[r²SCAN+U] Co3(PO4)4 in P21/c, No. 14: electron effective mass along the b axis = 5.0 m₀, a-axis electron effective mass = 50 m₀
[DFT-r2SCAN] Mg3Cu2Zn9 in Immm, No. 71: number of electrons in occupied 3d states per Cu atom = 9.8, occupied Cu 3d band center relative to the Fermi level = -3.51 eV, number of electrons in occupied 3d states per Zn atom = 10, occupied Zn 3d band center relative to the Fermi level = -7.73 eV
[DFT-r2SCAN] V2W5 in C2/m, No. 12: elastic stiffness constant C44 = 104 GPa, elastic stiffness constant C55 = 116 GPa, elastic stiffness constant C66 = 104 GPa, elastic stiffness constant C15 = -23.9 GPa, elastic stiffness constant C25 = -1.2 GPa, elastic stiffness constant C35 = 22.4 GPa
[DFT-r2SCAN] La2CoAgGa in P21/m: EFG tensor eigenvalue Vzz for Ga = -3.40 ×10²¹ V/m², Ga quadrupolar asymmetry parameter ηQ = 0.98, size of the Ga NMR quadrupolar coupling CQ = 14.1 MHz, highest nuclear quadrupole resonance frequency of gallium = 8.07 MHz